orthorhombic YNb2Ru5B2 [No. 65] by r2SCAN => color coordinate L* 80, CIE 1976 a* coordinate 0.00, CIE 1976 b* coordinate -1, CIELAB chroma 1
tetragonal WPt2Ag [No. 123] by r2SCAN => color coordinate L* 81, CIE 1976 a* coordinate 4, CIE 1976 b* coordinate 2, CIELAB chroma 5
orthorhombic V6MoRu [No. 38] by r2SCAN => color coordinate L* 82, CIE 1976 a* coordinate 0.00, CIE 1976 b* coordinate 3, CIELAB chroma 3
monoclinic La4SiSbS2 [No. 10] by r2SCAN+rVV10 => color coordinate L* 61, CIE 1976 a* coordinate 0.00, CIE 1976 b* coordinate -4, CIELAB chroma 4
La4Pd3Al [Pmm2] by r2SCAN => color coordinate L* 77, CIE 1976 a* coordinate 1, CIE 1976 b* coordinate 6, CIELAB chroma 6
orthorhombic Sr4InSi3 [No. 25] by r2SCAN => color coordinate L* 70, CIE 1976 a* coordinate -3, CIE 1976 b* coordinate -2, CIELAB chroma 3
orthorhombic ScCu2Ga3 [No. 71] by r2SCAN => color coordinate L* 83, CIE 1976 a* coordinate 1, CIE 1976 b* coordinate 1, CIELAB chroma 1
cubic GdIr2 [No. 227] by r2SCAN => color coordinate L* 85, CIE 1976 a* coordinate 0.00, CIE 1976 b* coordinate 1, CIELAB chroma 1
hexagonal SrMg3Ag2 [No. 191] by r2SCAN => color coordinate L* 91, CIE 1976 a* coordinate -1, CIE 1976 b* coordinate 2, CIELAB chroma 2
tetragonal ThPd2Si2 [No. 139] by r2SCAN => color coordinate L* 76, CIE 1976 a* coordinate -6, CIE 1976 b* coordinate 6, CIELAB chroma 9
cubic trisilver arsenide [No. 221] by r2SCAN => color coordinate L* 80, CIE 1976 a* coordinate -4, CIE 1976 b* coordinate 14, CIELAB chroma 15
orthorhombic CaNiAl [No. 57] by r2SCAN => color coordinate L* 79, CIE 1976 a* coordinate 0.00, CIE 1976 b* coordinate 4, CIELAB chroma 4
orthorhombic MgPtIn2 [No. 63] by r2SCAN => color coordinate L* 79, CIE 1976 a* coordinate 0.00, CIE 1976 b* coordinate -1, CIELAB chroma 1
tetragonal Ba2AuGa4Ge3 [No. 115] by r2SCAN => color coordinate L* 79, CIE 1976 a* coordinate 2, CIE 1976 b* coordinate -2, CIELAB chroma 3
hexagonal VRhGa [No. 194] by r2SCAN => color coordinate L* 82, CIE 1976 a* coordinate 1, CIE 1976 b* coordinate 3, CIELAB chroma 3
Tl3CuTe2Se6 [C2/m] by r2SCAN+rVV10 => color coordinate L* 81, CIE 1976 a* coordinate 1, CIE 1976 b* coordinate -1, CIELAB chroma 2
HgAs2 [C2/m] by r2SCAN+rVV10 => color coordinate L* 76, CIE 1976 a* coordinate 0.00, CIE 1976 b* coordinate -2, CIELAB chroma 2
cubic Mg2Ni6C [No. 225] by r2SCAN => color coordinate L* 77, CIE 1976 a* coordinate 4, CIE 1976 b* coordinate 6, CIELAB chroma 7
tetragonal Mg2Rh2PdZn5 [No. 127] by r2SCAN => color coordinate L* 78, CIE 1976 a* coordinate 2, CIE 1976 b* coordinate 11, CIELAB chroma 11
rhombohedral Sc3S2 [No. 167] by r2SCAN => color coordinate L* 71, CIE 1976 a* coordinate 0.00, CIE 1976 b* coordinate 3, CIELAB chroma 3
tetragonal NbIr4Al5 [No. 123] by r2SCAN => color coordinate L* 75, CIE 1976 a* coordinate 1, CIE 1976 b* coordinate 6, CIELAB chroma 6
tetragonal Sr2Ir2AlSi [No. 99] by r2SCAN => color coordinate L* 73, CIE 1976 a* coordinate 1, CIE 1976 b* coordinate 12, CIELAB chroma 12
monoclinic Hf2PtAs [No. 11] by r2SCAN => color coordinate L* 71, CIE 1976 a* coordinate 0.00, CIE 1976 b* coordinate -2, CIELAB chroma 2
monoclinic La6PtS5 [No. 12] by r2SCAN+rVV10 => color coordinate L* 58, CIE 1976 a* coordinate 31, CIE 1976 b* coordinate 20, CIELAB chroma 37
Y3Zn3Ge2 [Cmcm] by r2SCAN => color coordinate L* 75, CIE 1976 a* coordinate -2, CIE 1976 b* coordinate 8, CIELAB chroma 8
cubic Y6Mg23Au [No. 225] by r2SCAN => color coordinate L* 86, CIE 1976 a* coordinate 0.00, CIE 1976 b* coordinate 0.00, CIELAB chroma 1
Ca4Ag3Sn [Pmm2] by r2SCAN => color coordinate L* 82, CIE 1976 a* coordinate 2, CIE 1976 b* coordinate 4, CIELAB chroma 4
tetragonal Mg3AgAu2 [No. 123] by r2SCAN => color coordinate L* 94, CIE 1976 a* coordinate -1, CIE 1976 b* coordinate 0.00, CIELAB chroma 1
trigonal Zr3C2 [No. 164] by r2SCAN => color coordinate L* 70, CIE 1976 a* coordinate 5, CIE 1976 b* coordinate 3, CIELAB chroma 6
SrTiRh [P4/nmm] by r2SCAN => color coordinate L* 74, CIE 1976 a* coordinate -1, CIE 1976 b* coordinate 4, CIELAB chroma 4
tetragonal Sr2IrAgC [No. 123] by r2SCAN => color coordinate L* 73, CIE 1976 a* coordinate -1, CIE 1976 b* coordinate 5, CIELAB chroma 5
hexagonal NaAuTe [No. 194] by r2SCAN+rVV10 => color coordinate L* 60, CIE 1976 a* coordinate 1, CIE 1976 b* coordinate -5, CIELAB chroma 5